Crystal  Space group  Case  Functional  Remark  Substitution energy [eV]
orthorhombic Cd2GeAs4  Pnma, No. 62  Au-for-Cd substitution (Au_Cd), 1/8 substitution  AM05  doubtful: it includes the strain energy of another functional's geometry  0.43
orthorhombic magnesium lanthanum zinc silicide (MgLa2Zn4Si3)  C222, No. 21  Li-for-Zn substitution (Li_Zn) (site 1 of 3), 1/12 substitution  AM05  doubtful: it includes the strain energy of another functional's geometry  -0.38
Li2O  Fm-3m  Pd substituting for Li, 1 in 32  WC  doubtful: it includes the strain energy of another functional's geometry  5.05
palmierite-type Ba3Nb2O8  -  Ta-for-Nb substitution (Ta_Nb), 1/4 substitution  AM05  -  -0.51
spinel ZnGa2O4  Fd-3m, No. 227  Se-for-Ga substitution (Se_Ga), 1/8 substitution  r2SCAN+D3(BJ)  -  6.91
orthorhombic BeGePAs  I212121, No. 24  C-for-P substitution (C_P), 1/16 substitution  PET-OMat-S (machine-learned potential)  -  2.10
triclinic AgC2N2H4S  P-1, No. 2  P-for-N substitution (P_N) (2-fold site), 1/12 substitution  PET-OMAD-S (machine-learned potential)  -  1.47
CdZn2S3  Imm2  In substituting for Cd, 1 in 5  r2SCAN+D3(BJ)  -  1.42